First-principles data

According to DFT-r2SCAN, CoPd₅Bi₄Se₄ (cobalt palladium bismuth selenide) (space group C2) has a modulus of rigidity (G) of 13 GPa and a Young's modulus (Y) of 37 GPa.